Simulation summary

Compound	Space group	System	Theory	Remark	Isotropic hyperfine coupling constant of ⁶⁷Zn [MHz]	⁶⁷Zn anisotropic hyperfine constant b (A∥ = a + 2b) [MHz]
wurtzite ZnO	P63mc	Rh on Zn's site, charge +1, spin 1, about C3v symmetry, nucleus: Zn with 4 O at 1.96 to 1.97 Å, 3.34 Å from the atom with the most spin, mean of 6 alike	hybrid DFT (HSE06)	the isotropic part lacks core polarization	0.92	-0.40